| compound | case | functional | remark | result |
|---|---|---|---|---|
| F_O defect in amorphous In2O3 | E_F = E_C, relative to ½F2 and ½O2, O site with In neighbors at 2.13, 2.14, 2.31 and 2.34 Å in the pristine host | DFT (r2SCAN) | a learned potential made the glass; not checked against measurements; one site in one model; the ion has left its site, so it's more like an interstitial near a neutral vacancy; in a larger cell the conduction band may take its electrons | formation energy in charge state -1 -0.04 eV |
| O_i point defect near the interface of a-HfO2 on a-In3GaZn2O8 | 5.9 Å into the amorphous HfO2 from interface 1, bonded to 2 Hf + 1 O at charge +2, bonded to 3 Hf at charge -2, Fermi level at the VBM of amorphous In3GaZn2O8, against O2 molecules | HISS | one site in one model; not checked against measurements | defect formation energy in charge state +1 1.88 eV; defect formation energy in charge state 0 0.60 eV; defect formation energy in charge state -1 2.91 eV |
| SiClI2* on Si-terminated PtSi(011) (setting with b < a < c) | - | RPBE//rev-vdW-DF2 | the same calculation in rev-vdW-DF2 missed its lab check; a bond is so stretched that an adsorbate may be little more than its pieces | formation energy ΔE_f with respect to gaseous HCl, SiH4, HI and H2 -2.37 eV |
| Rh(CH2CHCH2)2(CH2CHCH)_ads on rhodium (211) | - | rev-vdW-DF2 | this method missed its lab check | reaction energy of formation from solid rhodium, gaseous CH4 and gaseous H2 6.13 eV |